Calculated properties

reactant-complex minimum on the gas-phase potential energy surface for the protolysis Al(CH$_3$)$_3$ + HN(CH$_3$)$_2$ → Al(N(CH$_3$)$_2$)(CH$_3$)$_2$ + CH$_4$, multiplicity = 1; r²SCAN-D4//ωB97X-D3(BJ) (remark: not checked against measurements); relative enthalpy ΔH at 298 K (isolated reactants taken as zero): -117.6 kJ/mol